Calculated properties

P63/mmc YCuO2(10-10) on Fm-3m MgSe(100)
functional: r2SCAN+rVV10 with HSE06 band edges
valence offset (film less substrate): -0.59 eV
conduction offset (film less substrate): 0.80 eV

F-43m GaSb(110) on I-42d AgAlTe2(110)
functional: r2SCAN+rVV10 with HSE06 band edges
remark: not checked against measurements
valence offset (film less substrate): 0.87 eV
conduction offset (film less substrate): -0.48 eV